## Al3P2As [P3m1, No. 156], (10-10) biaxial strain, ε = +0.75%
GFN1-xTB (tight binding) results
energy relative to the unstrained structure: 0.972 meV atom⁻¹
avg. in-plane stress (+ = tension): 0.954 GPa

## RbPbI2Br [Pmmm, No. 47], at 6 GPa
revTPSS results
effective mass of electrons: 0.27 m0

## TiWO5 [I4mm, No. 107]
LDA results
theoretical band gap: 0.56 eV

## Nb4AsP3 [C2, No. 5], under uniaxial strain of +2.4% in the [010] direction
r²SCAN results
remark: doubtful
N(E) within ~0.2 eV of EF: 0.121 states/eV per atom